Within r2SCAN meta-GGA, Hf1 N4 Sc5 [C2/m, no. 12] is found to have an average QTAIM atomic volume of Sc of 12.2 Å^3, an average QTAIM atomic volume of Hf of 11.2 Å^3 and an average QTAIM atomic volume of N of 14.2 Å^3.

Within r2SCAN meta-GGA, spinel CdRh2O4 is found to have an average QTAIM atomic volume of Cd of 17.2 Å^3, an average QTAIM atomic volume of Rh of 12.2 Å^3 and an average QTAIM atomic volume of O of 10.9 Å^3.